Simulation summary

Hf2S2Se3Te3Zr2, free-standing 2D crystal by PBE -> mixing enthalpy ΔH_mix with respect to Hf2Zr2Se3S5 and Hf2Zr2Te5Se3 in the same 2D structure 0.164 meV/atom